First-principles data

crystal	symmetry	case	theory	work function [eV]
hexagonal Al3Hf2Ta2	P6/mmm, hexagonal	(11-20) surface plane	r2SCAN	4.41
monoclinic Se6Sn5	C2/m, monoclinic	(100) surface plane	r2SCAN+rVV10	4.97
orthorhombic Ca5O12V3	Pnma, orthorhombic	(001) surface plane	r2SCAN	3.24
Ho3Fe2Ge4	C2/m	(20-1) surface	r2SCAN	3.36